First-principles data

We ran r2SCAN on rhombohedral HgPbO2 (R-3m, #166) and found that its lowest optical-branch frequency at the BZ center (negative for an imaginary mode) is 39.18 cm-1.